Simulation summary

Q: What does r2SCAN give for substitutional Ru on the Mn site in Heusler MnCo₂Si [Fm3̄m] (1 in 8)?
A: The a-axis length is 5.612 Å, the mean dopant–neighbour distance over the 8 closest atoms is 2.439 Å and the change in cell volume per atom is 1.540 %.

Task: estimate the r2SCAN result for Y₃Ni₂Au₂ [P1̄].
Answer: electronic DOS in a window of about ±0.4 eV centered on the Fermi energy 0.632 states/eV per atom

Q: What does PBEsol give for the neutral Li vacancy in Li₂CaGe [Fm3̄m] (64-atom cell)?
A: The electronic DOS in a window of about ±0.4 eV centered on the Fermi energy is 0.072 states/eV per atom.

Q: What does HSE06 give for a neutral Mn vacancy in Sr2MnAsO6 [I4/m] (40-atom cell, from the pure elements) (remark: doubtful: it includes the strain energy of another functional's geometry)?
A: The defect formation energy is 5.28 eV.

Q: What does r2SCAN give for substitutional Ca on the Na site in Fr₂NaAlCl₆ [Fm3̄m] (1 in 4)?
A: The a-axis length is 10.45 Å, the mean dopant–neighbour distance over the 6 closest atoms is 2.754 Å and the change in cell volume per atom is 1.510 %.

Q: What does PET-OMat-S (machine-learned potential) give for the (311) surface of purple plague (AuAl₂) [Fm3̄m] (12.7 Å film)?
A: The surface energy σ is 1.29 J/m2.

Task: estimate the r2SCAN+SOC result for a neutral Pt interstitial in CaPtGe [P31m] (27-atom cell, from the pure elements).
Answer: defect formation energy 1.00 eV

Task: estimate the HSE06 result for substitutional Mg on the In site in Ir₃InB [R3̄m] (1 in 7).
Answer: electronic DOS in a window of about ±0.4 eV centered on the Fermi energy 0.304 states/eV per atom

Task: estimate the r2SCAN result for Na substituting for Mg in Mg3N2 [Ia-3] (1 in 24).
Answer: a-axis length 9.969 Å, mean dopant–neighbour distance over the 4 closest atoms 2.318 Å and change in cell volume per atom 1.134 %

Task: estimate the HSE06 result for the (11-20) surface of LaOH [R-3m] (8.0 Å film).
Answer: surface energy σ 0.83 J/m2

Q: What does BEEF-vdW give for a Sr₃PdSn₃Bi₂(101̄0) slab [P6̄2m] (7.1 Å film)?
A: The theoretical band gap is 0.00 eV.

Task: estimate the r2SCAN result for a Zr₂TiN₂(100) slab [C2/m] (9.2 Å film).
Answer: electronic DOS in a window of about ±0.2 eV centered on the Fermi energy 0.807 states/eV per atom

Q: What does HSE06 give for LaAlGe [P6₃/mmc]?
A: The electronic DOS in a window of about ±0.4 eV centered on the Fermi energy is 0.314 states/eV per atom.

Q: What does r2SCAN give for a V₃Mo₂(112̄0) slab [R3̄m] (8.5 Å film)?
A: The average nearest-neighbor distance ⟨dNN⟩ is 2.529 Å, the height difference between the highest and lowest nuclei in the film is 6.291 Å and the smallest interatomic separation is 2.508 Å.

Q: What does r2SCAN give for a CaYPt₄In₂(112̄0) slab [P6̄m2] (9.1 Å film)?
A: The surface energy σ is 1.20 J/m2.

Task: estimate the r2SCAN result for the neutral Ga vacancy in InGaAl₄As₆ [P3m1] (48-atom cell).
Answer: average outward displacement of the defect's nearest neighbors -0.046 Å and maximum host-atom displacement 0.074 Å